Computed values

Task: estimate the PBEsol result for Rb2PbHfSe4 (P1).
Answer: formation energy per atom -1.1 eV atom⁻¹

Q: What does SCAN give for CaMnF6 (#149)?
A: The net magnetization is 0.4 μB/atom.

Q: What does SG4 give for SnPb2Si13 (#111) (+2.4% equibiaxial strain in (001))?
A: The average volume per atom is 23 Å³/atom.

Task: estimate the HSE06+D3 result for carbon bisulfide (CS2) (#136).
Answer: computed minimum vertical band gap 4.076 eV

Q: What does PBEsol+DMFT give for CoRu2 (#63) (fixed CoNi2 cell)?
A: The largest local d moment surviving at long times in the paramagnet is 0.160 μ_B, the maximum equal-time d-shell moment is 1.525 μ_B and the mass enhancement factor is 1.272.

Q: What does PET-OMat-S (machine-learned potential) give for CaFeSb2O6 (#146)?
A: The average volume per atom is 14 Å³/atom.

Q: What does r2SCAN-L give for Zr3Au2In (#123) (+1% strain applied along the [001] axis)?
A: The average DOS within approximately ±0.2 eV of the Fermi level is 0.913 states/eV per atom and the uniaxial stress (+ tensile, − compressive) is 0.563 GPa.

Q: What does HSE06 give for La4Bi3Te (#13) (remark: doubtful: it includes the strain energy of another functional's geometry)?
A: The energy difference ΔE with respect to the I4/mmm ordered configuration is 1.479 meV/atom.

Task: estimate the MVS result for C4H8CuN2O4 (#14) (6 GPa).
Answer: largest local magnetic moment (spin contribution) 0.612 μ_B

Q: What does LDA give for C3H3IN2O3 (P21/m)?
A: The average volume per atom is 12 Å³/atom.

Q: What does r2SCAN+rVV10 give for 6R-tantalum disulphide (-4.5% equibiaxial strain in (0001))?
A: The average DOS within approximately ±0.2 eV of the Fermi level is 0.517 states/eV per atom.

Task: estimate the PET-OMat-S (machine-learned potential) result for lanthanum chromate(V) (LaCrO4) (#88).
Answer: bulk modulus 119 GPa

Q: What does PET-OMat-S (machine-learned potential) give for Hf3ZrFe4 (#123) (+1.12% [110]/[001] shear strain)?
A: The strain energy is 0.383 meV/atom and the shear component of the stress tensor is 0.698 GPa.

Q: What does PBEsol give for Cs4ZnCdSb2H2 (#6) (+1% strain applied along the [001] axis)?
A: The average electron effective mass is 0.40 mₑ.

Task: estimate the r2SCAN+D3(BJ) result for HfZrTaSe6 (Cm).
Answer: bulk modulus 37 GPa

Task: estimate the GW (G₀W₀@r2SCAN) result for carbon ditelluride (CTe2) (#60) (-0.8% equibiaxial strain in (001)).
Answer: computed Eg 2.3 eV

Q: What does HSE06 give for Y2SiCrO8 (I-4) (at 6 GPa)?
A: The computed minimum vertical band gap is 2.153 eV and the median of the optical transition energies is 7.358 eV.

Q: What does PBEsol give for NaBiSn2O6 (#123)?
A: The average electron effective mass is 0.37 mₑ.

Task: estimate the r2SCAN+rVV10+SOC result for Ba2FeCu3Ga10 (#8) (5 GPa).
Answer: average DOS within approximately ±0.4 eV of the Fermi level 0.343 states/eV per atom

Q: What does DD-r2SCANH give for magnesium monosulfide (MgS) (#186) (initial symmetry P63mc)?
A: The computed minimum vertical band gap is 5.708 eV.

Q: What does PBE0 give for Ag2InAsSe4 (#82) (fixed Ag2InAsTe4 cell)?
A: The computed Eg is 1.9 eV.

Q: What does HSE06 give for Hf2FeIr3 (#65) (-0.75% strain applied along the [001] axis)?
A: The computed Eg is 0.0 eV.

Task: estimate the r2SCAN result for MgZnGa2Al2O8 (#44).
Answer: average electron effective mass 0.32 mₑ

Q: What does r2SCAN give for layered lithium chromite (remark: not the ground state)?
A: The average electron effective mass is 1.18 mₑ.

Task: estimate the MACE-MPA-0 (machine-learned potential) result for Al4InP2Sb3 (Imm2) (+0.75% uniaxial strain along [001]).
Answer: strain energy 0.231 meV/atom and uniaxial stress (+ tensile, − compressive) 0.371 GPa

Task: estimate the r2SCAN50 result for CrF6 (R-3) (at 2 GPa).
Answer: computed minimum vertical band gap 6.080 eV

Task: estimate the PBEsol result for Pb4CdS2Se3 (#160).
Answer: average volume per atom 26 Å³/atom

Task: estimate the r2SCAN result for GaAl4Sb2As3 (I-4m2).
Answer: computed Eg 1.0 eV

Task: estimate the r2SCAN result for Ca2PtAu (#38) (under uniaxial strain of +2.4% in the [100] direction, other dimensions fixed).
Answer: average DOS within approximately ±0.2 eV of the Fermi level 0.338 states/eV per atom, mean carrier speed at the Fermi energy 7.066 10⁵ m/s, strain energy 3.887 meV/atom and uniaxial stress (+ tensile, − compressive) 2.171 GPa

Task: estimate the HSEsol result for Mn3Al2Sn (#65).
Answer: average DOS within approximately ±0.2 eV of the Fermi level 0.414 states/eV per atom, spin polarization near EF -57.06 % and largest local magnetic moment (spin contribution) 3.540 μ_B

Task: estimate the PBEsol result for PdCo2Pt5Ni2 (#10) (under uniaxial strain of +2% in the [100] direction, other dimensions fixed).
Answer: net magnetization 0.7 μB/atom

Task: estimate the PBEsol result for LaZnAl (#186).
Answer: average volume per atom 23 Å³/atom